Simulation summary

rev-vdW-DF2 predicts that CHCC(O)CHCHCC adsorbed on the Rh(100) surface (remark: this method missed its lab check) has a ΔE_f (vs. CH₄(g), H₂O(g), H₂(g)) of 7.38 eV.